gaseous ZrFCl3, name: trichlorofluorozirconium / ωB97X-D3(BJ) / d(Zr–F): 1.880 angstrom / distance from central Zr to ligand Cl: 2.320 angstrom / θ(Cl–Zr–Cl): 110 degrees / Cl-Zr-F bond angle: 109 degrees
gas-phase ligand exchange between ZrF4 and SiH2Cl2 to form ZrClF3 and SiH2ClF / ωB97X-D3(BJ) / Zr–F bond distance (reacting bond, first reactant): 1.90 angstrom / MBO of the reacting Zr–F bond in reactant 1: 0.92 / q_Hirshfeld(Zr) in the first reactant: 1.06 e / length of the silicon–chlorine bond that reacts in the second reactant: 2.04 angstrom / Mayer bond order (MBO) of the reactive Si–Cl bond in the second reactant: 1.18 / charge on the silicon centre in the second reactant by Hirshfeld partitioning: 0.35 e
homogeneous gas-phase protolytic reaction between ZrF4 and N2H4 producing Zr(NH2NH)F3 and HF / ωB97X-D3(BJ) / Zr–F bond distance (reacting bond, first reactant): 1.90 angstrom / MBO of the reacting Zr–F bond in reactant 1: 0.92 / q_Hirshfeld(Zr) in the first reactant: 1.06 e / length of the hydrogen–nitrogen bond that reacts in the second reactant: 1.02 angstrom / Mayer bond order (MBO) of the reactive H–N bond in the second reactant: 0.99
exit-channel complex of the gas-phase ZrF4 + SiH3 → ZrF3 + SiH3F abstraction, doublet / ωB97X-D3(BJ) / zirconium–fluorine distance for the bond that the reaction cleaves: 2.38 angstrom / Mayer bond order (MBO) of the Zr–F bond cleaved during the reaction: 0.16 / Si-F internuclear distance for the bond formed in going from reactants to products: 1.66 angstrom / silicon-fluorine bond order from Mayer analysis for the bond that the reaction forms: 0.85